DFT results

With SevenNet-l3i5+D3(BJ) (machine-learned potential), we obtain for RbNa2Au3Bi2 (No. 166) an elastic tensor component C44 of 17.20 GPa, a VRH Poisson's ratio of 0.328, a longitudinal sound velocity v_l (polycrystalline) of 2.287 km s⁻¹, a transverse elastic wave velocity in the polycrystal of 1.158 km s⁻¹ and a θ_D^el of 129.1 K.
With DFT (PBEsol), we obtain for the (100) surface of Sc2Zn (I4/mmm) (9.8 Å film) a specific surface energy of 1.45 J m-2.
With HSE06+SOC, we obtain for KCoCl3 (No. 194) a largest single-site spin moment (m_max) of 2.672 μB and a largest magnitude of the atomic orbital moment μ_L of 0.187 μB.
With PBEsol+DMFT, we obtain for Ta substituting for Nb in Sr3Nb2O7 (I4/mmm) (1 in 4) a highest long-lived on-site d-electron moment in the paramagnetic (PM) phase of 0.355 μB and a largest unscreened (instantaneous) d-shell local moment of 1.560 μB.